Task: estimate the r2SCAN meta-GGA result for Ru2MnTa3 in Cmmm.
Answer: mean net atomic charge of Ta from Bader analysis 1.01 e, mean net atomic charge of Mn from Bader analysis -0.50 e and mean net atomic charge of Ru from Bader analysis -1.27 e

Q: What does r2SCAN+U+rVV10 give for CoCs3I5 in Pnma?
A: The mean net atomic charge of Cs from Bader analysis is 0.82 e, the mean net atomic charge of Co from Bader analysis is 0.88 e and the mean net atomic charge of I from Bader analysis is -0.67 e.

Q: What does r2SCAN meta-GGA give for Ta3Ge2 in P4/mbm?
A: The mean net atomic charge of Ta from Bader analysis is 0.81 e and the mean net atomic charge of Ge from Bader analysis is -1.21 e.

Task: estimate the r2SCAN meta-GGA result for NaCm(CO3)2 in Pmc21.
Answer: mean net atomic charge of Na from Bader analysis 0.90 e, average Bader charge of Cm 2.27 e, mean net atomic charge of C from Bader analysis 2.36 e and mean net atomic charge of O from Bader analysis -1.31 e

Task: estimate the r2SCAN meta-GGA result for PtRh8Y3 in R-3m.
Answer: mean net atomic charge of Y from Bader analysis 1.76 e, mean net atomic charge of Rh from Bader analysis -0.52 e and mean net atomic charge of Pt from Bader analysis -1.11 e

Q: What does r2SCAN meta-GGA give for Fe15Mn2Sc2 in R-3m?
A: The mean net atomic charge of Sc from Bader analysis is 1.59 e, the mean net atomic charge of Mn from Bader analysis is 0.32 e and the mean net atomic charge of Fe from Bader analysis is -0.25 e.

Q: What does r2SCAN meta-GGA give for Co7ScLa12 in R-3?
A: The mean net atomic charge of La from Bader analysis is 0.72 e, the mean net atomic charge of Sc from Bader analysis is 1.29 e and the mean net atomic charge of Co from Bader analysis is -1.42 e.

Task: estimate the r2SCAN+rVV10 result for PaLa3Na3S8 in R-3m.
Answer: mean net atomic charge of Na from Bader analysis 0.87 e, mean net atomic charge of La from Bader analysis 1.92 e, mean net atomic charge of Pa from Bader analysis 2.23 e and mean net atomic charge of S from Bader analysis -1.32 e

Q: What does r2SCAN+rVV10 give for AlTe in R-3m?
A: The mean net atomic charge of Te from Bader analysis is -1.34 e.

Task: estimate the r2SCAN+rVV10 result for Rb2NaAcCl6 in P21/c.
Answer: mean net atomic charge of Rb from Bader analysis 0.87 e, mean net atomic charge of Na from Bader analysis 0.89 e, mean net atomic charge of Ac from Bader analysis 2.24 e and mean net atomic charge of Cl from Bader analysis -0.81 e

Q: What does r2SCAN+rVV10 give for NH4BC4N4 in I41/a?
A: The mean net atomic charge of C from Bader analysis is 0.60 e, the mean net atomic charge of H from Bader analysis is 0.50 e, the mean net atomic charge of B from Bader analysis is 2.13 e and the mean net atomic charge of N from Bader analysis is -1.31 e.

Q: What does r2SCAN meta-GGA give for AlBa2Si in P21/m?
A: The mean net atomic charge of Ba from Bader analysis is 1.11 e, the mean net atomic charge of Al from Bader analysis is -0.08 e and the mean net atomic charge of Si from Bader analysis is -2.14 e.